{"compound": "Cr2AcRbO8", "space_group": "No. 164", "method": "r2SCAN", "hole effective mass mh* in the (001) plane [m₀]": 3.2, "hole effective mass along c [m₀]": 18}
{"compound": "RbBaPS4", "space_group": "Pnma", "method": "r2SCAN+rVV10", "E_form [eV atom⁻¹]": -1.43}
{"compound": "VCeRbO5", "space_group": "No. 15", "method": "r2SCAN", "Vzz(Rb) [×10²¹ V/m²]": -4.90, "EFG asymmetry parameter η at the Rb site": 0.94, "abs(CQ) for Rb [MHz]": 15.8, "position of the highest-frequency peak in the rubidium NQR spectrum [MHz]": 9.00, "Vzz(Ce) [×10²¹ V/m²]": 19.0, "EFG asymmetry parameter η at the Ce site": 0.96}
{"compound": "GdNiGe3", "space_group": "Cmmm", "method": "r2SCAN", "ρ × λ (worst axis) [×10⁻¹⁶ Ω m²]": 62.3}